r2SCAN+rVV10 predicts that a shorted capacitor of tetragonal (P4mm) BaTiO3 (001) between RuO2-ended SrRuO3(001) electrodes (17 cation planes thick, ending in BaO, cubic perovskite SrRuO3 strained to fit the film, abrupt single-domain model, with La in place of all the outermost cations at its top interface, polarized away from the top interface, reached by spontaneous reversal from the opposite polarity) (remark: not checked against measurements; sensitive to spin; a band edge is near the Fermi level in r2SCAN+rVV10, so carriers may spill into the film) has an electric displacement field in the film's middle of 31.5 μC/cm².

r2SCAN+rVV10 gives t-KNbO3(001) (space group P4mm) between VN(001) electrodes in short circuit (17 cation planes thick, ending in KO, rock-salt VN strained to fit the film, abrupt single-domain model, polarity named as it started) (remark: not checked against measurements; the film lost most of its polarization as it relaxed; carriers spilled into the film in r2SCAN+rVV10, so barriers and fields reflect a pinned band edge, not the interface; rough, as the potential in the film isn't linear) an electric displacement field in the film's middle of 4.9 μC/cm².

r2SCAN+rVV10 predicts that a polar tetragonal (P4mm) BaTiO3(001) slab between the (001) faces of two short-circuited gold electrodes (16 cation planes thick, ending in TiO2 below and BaO above, fcc Au strained to fit the film, abrupt single-domain model, polarized toward the top interface, reached by spontaneous reversal from the opposite polarity) (remark: not checked against measurements; sensitive to the k-mesh; a band edge is near the Fermi level in r2SCAN+rVV10, so carriers may spill into the film) has an electric displacement field in the film's middle of 35.5 μC/cm².

r2SCAN+rVV10 predicts that a polar tetragonal (P4mm) KNbO3(001) slab between the (001) faces of two short-circuited gold electrodes (17 cation planes thick, ending in NbO2, fcc Au strained to fit the film, abrupt single-domain model) (remark: not checked against measurements; sensitive to the k-mesh; carriers spilled into the film in r2SCAN+rVV10, so barriers and fields reflect a pinned band edge, not the interface) has an electric displacement field in the film's middle of 20.6 μC/cm².

r2SCAN+rVV10 gives t-PbTiO3(001) (space group P4mm) between TiN(001) electrodes in short circuit (16 cation planes thick, ending in TiO2 below and PbO above, rock-salt TiN strained to fit the film, abrupt single-domain model, polarized away from the top interface) (remark: not checked against measurements; the electrode is strained by up to 8.1%; sensitive to the k-mesh; carriers spilled into the film in r2SCAN+rVV10, so barriers and fields reflect a pinned band edge, not the interface) an electric displacement field in the film's middle of 84.1 μC/cm².

r2SCAN+rVV10 predicts that tetragonal (P4mm) PbTiO3(001) sandwiched between SrO-terminated SrRuO3(001) electrodes under short-circuit conditions (17 cation planes thick, ending in TiO2, cubic perovskite SrRuO3 strained to fit the film, abrupt single-domain model, with Sn in place of all the outermost cations at its top interface, polarized away from the top interface) (remark: not checked against measurements; sensitive to spin; carriers spilled into the film in r2SCAN+rVV10, so barriers and fields reflect a pinned band edge, not the interface) has an electric displacement field in the film's middle of 54.1 μC/cm².

r2SCAN+rVV10 gives ferroelectric orthorhombic (Pca2_1) ZrO2(001) sandwiched between CoAl(110) electrodes under short-circuit conditions (8 cation planes thick, CsCl-type CoAl strained to fit the film, abrupt single-domain model, polarization counted from cubic fluorite) (remark: not checked against measurements; the electrode is strained by up to 6.5%; sensitive to spin) an electric displacement field in the film's middle of 67.5 μC/cm².

r2SCAN+rVV10 predicts that a polar tetragonal (P4mm) BaTiO3(001) slab between the (001) faces of two short-circuited aluminum electrodes (16 cation planes thick, ending in TiO2 below and BaO above, fcc Al strained to fit the film, abrupt single-domain model, polarized toward the top interface, polarity named as it started) (remark: not checked against measurements; the film lost most of its polarization as it relaxed; an electrode reconstructed; carriers spilled into the film in r2SCAN+rVV10, so barriers and fields reflect a pinned band edge, not the interface; rough, as the potential in the film isn't linear) has an electric displacement field in the film's middle of -1.1 μC/cm².

r2SCAN+rVV10 gives the TaN/ZnO/TaN stack in short circuit ((0001)-oriented wurtzite film, N-terminated (111) electrodes) (8 cation planes thick, rock-salt TaN strained to fit the film, abrupt single-domain model) (remark: not checked against measurements; an electrode reconstructed; sensitive to the k-mesh; carriers spilled into the film in r2SCAN+rVV10, so barriers and fields reflect a pinned band edge, not the interface) an electric displacement field in the film's middle of 88.5 μC/cm².

r2SCAN+rVV10 gives a shorted capacitor of tetragonal (P4mm) BaTiO3 (001) between Pt(001) electrodes (17 cation planes thick, ending in TiO2, at -1% biaxial strain, fcc Pt strained to fit the film, abrupt single-domain model) (remark: not checked against measurements; sensitive to the k-mesh; carriers spilled into the film in r2SCAN+rVV10, so barriers and fields reflect a pinned band edge, not the interface) an electric displacement field in the film's middle of 31.8 μC/cm².

r2SCAN+rVV10 gives a shorted capacitor of wurtzite AlN (0001) between MoO2-ended SrMoO3(001) electrodes (8 cation planes thick, cubic perovskite SrMoO3 strained to fit the film, single domain) (remark: not checked against measurements; an electrode reconstructed; an interface reacted; sensitive to spin) an electric displacement field in the film's middle of 128.0 μC/cm².

r2SCAN+rVV10 gives a polar o-phase (Pca21) HfO2(001) capacitor with SrO-terminated SrVO3(001) top and bottom electrodes shorted together (8 cation planes thick, cubic perovskite SrVO3 strained to fit the film, abrupt single-domain model, polarization counted from cubic fluorite) (remark: not checked against measurements; the electrode is strained by up to 7.2%; sensitive to spin) an electric displacement field in the film's middle of 63.7 μC/cm².

r2SCAN+rVV10 predicts that a shorted capacitor of polar (Pca21) ZrO2 (001) between O-ended RuO2(100) electrodes (8 cation planes thick, rutile RuO2 strained to fit the film, abrupt single-domain model, polarization counted from cubic fluorite, polarity named as it started) (remark: not checked against measurements; the film's middle turned into the tetragonal phase; an electrode reconstructed; sensitive to spin) has an electric displacement field in the film's middle of 2.9 μC/cm².

r2SCAN+rVV10 gives a shorted capacitor of tetragonal (P4mm) KNbO3 (001) between VO2-ended SrVO3(001) electrodes (17 cation planes thick, ending in KO, cubic perovskite SrVO3 strained to fit the film, abrupt single-domain model) (remark: not checked against measurements; sensitive to the k-mesh; sensitive to spin; carriers spilled into the film in r2SCAN+rVV10, so barriers and fields reflect a pinned band edge, not the interface) an electric displacement field in the film's middle of 35.3 μC/cm².